First-principles data

When CuZnAl$_{2}$ (space group R$\bar{3}$m) is calculated with r2SCAN, the average partial charge on copper by Bader partitioning is -1.34 e, the average partial charge on zinc by Bader partitioning is -0.63 e and the average partial charge on aluminum by Bader partitioning is 0.99 e.